[DFT-PBEsol] Q³ α-cristobalite SiO2(101) surface (4.9 SiOH nm⁻²), band of the O-H stretch of OH bonded to Hf (the lower in wavenumber of 2 such; one mode per cell) at the reacting site before the step O-HfCl(OH)2* + H2O → O-Hf(OH)3* + HCl (earlier: HfCl4 binds at O-H and loses Cl as HCl, then H2O replaces the grafted group's Cl with OH, releasing HCl (twice)), cell covering 1.6 square nanometres (remark: not checked against measurements): infrared intensity (per cell, field normal to the surface) = 25 km/mol
[DFT-PBEsol] hydroxylated α-Al2O3(0001), with 15.3 bridging OH per nm², band of the antisymmetric C-H stretch of CH3 bonded to N (the lower in wavenumber of 2 such; 2 modes per cell) at the reacting site before the step O-H* + O-SiMe2(NMe2)* → (O)2SiMe2* + HNMe2 (earlier: SiMe2(NMe2)2 binds at O-H and loses NMe2 as HNMe2), 1.4 nm² cell (remark: not checked against measurements): infrared intensity (per cell, field normal to the surface) = 170 km/mol
[r²SCAN+rVV10] amorphous InGaZnO4 with a surface OH density of 6.9 nm⁻², band of the In-O stretch of OH bonded to In and Zn (mixed with the Al-O stretch of O bonded to Al, Ga and In; Ga-O stretch of O bonded to Al, Ga and In; 2 modes per cell) at the reacting site after the step O-H* + O-AlMe2* → (O)2AlMe* + CH4 (earlier: AlMe3 monomer binds at O-H and loses Me as CH4), cell covering 1.2 square nanometres (remark: not checked against measurements; one small patch, and a learned potential made the glass; noisy force constants; the product may have lower forms): infrared intensity (per cell, field normal to the surface) = 30 km/mol
[r²SCAN+rVV10] Ru(0001) covered by a quarter monolayer of hcp-hollow O in a (2×2) structure, band of the skeletal bend at N bonded to two C and two Ru (mixed with the antisymmetric Ru-N stretch of N bonded to two C and two Ru; the 2nd highest in wavenumber of 3 such; one mode per cell) at the reacting site after the step Ti(NMe2)4 → Ti(NMe2)3* + NMe2*, cell covering 1.0 square nanometres (remark: not checked against measurements; the product may have lower forms): infrared intensity (per cell, field normal to the surface) = 0.1 km/mol
[r²SCAN+rVV10] (0001) surface of β-Si3N4 bearing 6.0 NH2 and 6.0 NH per square nanometer, band of the antisymmetric N-H stretch of weakly hydrogen-bonded NH2 bonded to Si (the higher in wavenumber of 2 such; one mode per cell) at the reacting site after the step N-H* + HfI4 → N-HfI3* + HI, cell covering 1.5 square nanometres (remark: not checked against measurements; the product may have lower forms): infrared intensity (per cell, field normal to the surface) = 5.7 km/mol
[r²SCAN+rVV10] Si(001)-(2×1) slab with the remaining surface sites passivated by hydrogen, band of the wag of SiH2 bonded to two Si (mixed with the twist of SiH2 bonded to two Si; one mode per cell) at the reacting site after the step Si2H6(g) → Si2H5* + H* (at the two atoms of one dimer (bare Si and bare Si)), cell covering 2.4 square nanometres (remark: not checked against measurements; the product may have lower forms): infrared intensity (per cell, field normal to the surface) = 42 km/mol
[r²SCAN+rVV10] (001) facet of monoclinic HfO2 hydroxylated to 7.6 bridging OH sites per nm², band of the O-H stretch of hydrogen-bonded OH bonded to two Hf (the highest in wavenumber of 3 such; one mode per cell) at the reacting site before the step O-H* + (O)2HfCl2* → (O)3HfCl* + HCl (earlier: HfCl4 binds at O-H and loses Cl as HCl, then the grafted group loses Cl as HCl to another O-H; one surface proton had also moved), cell covering 1.1 square nanometres (remark: not checked against measurements): infrared intensity (per cell, field normal to the surface) = 2.7 km/mol
[DFT-PBEsol] bare Mo(110), band of the Mo-B stretch of B bonded to two Cl and three Mo (mixed with the B-Cl stretch of Cl bonded to B and two Mo; one mode per cell) at the reacting site after the step BCl3 → BCl2* + Cl*, 1.1 nm² cell (remark: not checked against measurements; the product may have lower forms): infrared intensity (per cell, field normal to the surface) = 0.2 km/mol